Calculated properties

r²SCAN predicts that CuPN2 [R-3m, No. 166] has a formation energy of -0.12 eV/atom. r²SCAN predicts that V4P7 [P-42m] has a formation energy of -0.62 eV/atom. HSE06 predicts that Sc4Ga2O9 [Cmc21] has a formation energy of -3.10 eV/atom. r²SCAN predicts that Th8Al12La6CaNaSi12O20 [R-3m, No. 166] has a formation energy of -2.25 eV/atom. r²SCAN gives the yttrium gallium carbide YGaC3 [P6/mmm, No. 191] a formation energy of -0.31 eV/atom. r2SCAN+rVV10 predicts that GaAlN2 [I-42d] has a formation energy of -1.18 eV/atom. r²SCAN gives intermetallic Fe3Pt [P4/mmm, No. 123] a formation energy of -0.17 eV/atom. r²SCAN predicts that ZnSb3O8 [P-421m, No. 113] has a formation energy of -1.49 eV/atom. r²SCAN predicts that intermetallic Fe2CoRh [P4/mmm, No. 123] has a formation energy of -0.19 eV/atom. HSE06+D3 predicts that LiNbMoS4 [P2/m] has a formation energy of -1.29 eV/atom. r2SCAN+rVV10 predicts that K2NiF4-type ZrBa2O4 has a formation energy of -3.45 eV/atom. r²SCAN predicts that the barium aluminum vanadium oxide Ba4AlVO8 [Pc, No. 7] has a formation energy of -3.11 eV/atom. r²SCAN predicts that MgHf2CoNi2Sb3 [Cm] has a formation energy of -0.65 eV/atom. r²SCAN gives BeAg2SiO4 [P1, No. 1] a formation energy of -1.93 eV/atom. r2SCAN+U predicts that TaTi2Cu4LaO12 [P-1, No. 2] has a formation energy of -2.34 eV/atom. r2SCAN+rVV10 gives Li2MgSnTe4 [Pm] a formation energy of -0.67 eV/atom. r²SCAN predicts that B2 GaCo has a formation energy of -0.19 eV/atom. Experiment gives GaCo (Pm-3m) a formation enthalpy of -71 kJ/mol (B2). r²SCAN gives B2O3 [Pbcn, No. 60] a formation energy of -2.52 eV/atom. Measurements on B2O3 (phase not stated) find a formation enthalpy of -1273 kJ/mol, or -2.639 eV/atom (298 K). HSE06 gives Y2WO6 [P321] a formation energy of -3.12 eV/atom. When Y2WO6 (P2/c) is measured, the formation enthalpy is -2929 kJ/mol. r²SCAN predicts that the barium titanium nitride BaTi5N6 [P4/nmm, No. 129] has a formation energy of -1.73 eV/atom. r²SCAN gives intermetallic SmPd4Ag5 [P4/mmm, No. 123] a formation energy of -0.36 eV/atom. r2SCAN+U gives the iron platinum oxide FePtO2 [R-3m, No. 166] a formation energy of -1.14 eV/atom. r²SCAN predicts that the yttrium bismuth oxide YBiO4 [P2/c, No. 13] has a formation energy of -2.21 eV/atom. r2SCAN+rVV10 predicts that AlCuTeSe [Cc, No. 9] has a formation energy of -0.55 eV/atom. HSE06 gives CaKSiS3 [C2/m, No. 12] a formation energy of -1.49 eV/atom. r²SCAN predicts that the magnesium mercury silicide Mg17HgSi9 [P31m, No. 157] has a formation energy of -0.17 eV/atom. r²SCAN gives the calcium titanium oxide Ca2TiO3 [Immm, No. 71] a formation energy of -3.00 eV/atom. r2SCAN+D4 predicts that AgSiTe3 [P-31m, No. 162] has a formation energy of 0.00 eV/atom. LDA gives Ti2Nb2W2Zn [I4mm] a formation energy of -0.10 eV/atom. r2SCAN+rVV10 predicts that the barium yttrium beryllium arsenide BaY2Be2As4 [R-3m, No. 166] has a formation energy of -1.09 eV/atom. r2SCAN+D4 gives Hg9Y2Ge4F24 [P-1, No. 2] a formation energy of -2.42 eV/atom. r2SCAN+rVV10 predicts that CsGaSb3As [Pnma] has a formation energy of -0.37 eV/atom.